Calculated properties

Ta<sub>2</sub>NbW<sub>3</sub> (R-3m); r2SCAN+SOC (remark: doubtful: it includes the strain energy of another functional's geometry); formation energy: 0.06 eV/atom